- Be2TiB4 (Immm, orthorhombic): r²SCAN heat of formation -0.41 eV atom⁻¹
- L12 TiIr3 (Pm-3m): GGA-PBEsol heat of formation -0.73 eV atom⁻¹
- V4C3H (R-3m): r²SCAN mass density 5.79 g cm⁻³, energy relative to the most stable decomposition products 63 meV atom⁻¹, E_coh 6.02 eV atom⁻¹, total density of states (TDOS) at E_F 0.43 per eV per atom
- xenotime-type scandium orthoarsenate: r2SCAN+D4 heat of formation -2.53 eV atom⁻¹